At the r2SCAN+rVV10 level, a substitutional Ge impurity at the Co site in rhombohedral Cr2CoGaO6 (space group R3) (1 in every 4 substituted) (remark: doubtful: the cells may be in different spin or electronic states, so their differences needn't come from the stated change) shows a net spin moment of the cell of 31 μB and a largest spin moment on one atom of 2.518 μB.